(110)-oriented D03 TaW3 surface, 4.5 Å film by DFT (PBE) -> calculated band gap 0.00 eV
SnGe3Si2N8 [Pm], neutral Sn_Ge (site 3 of 3), 28-atom cell, from the pure elements by optB88-vdW (remark: doubtful: it includes the strain energy of another functional's geometry) -> formation energy 1.36 eV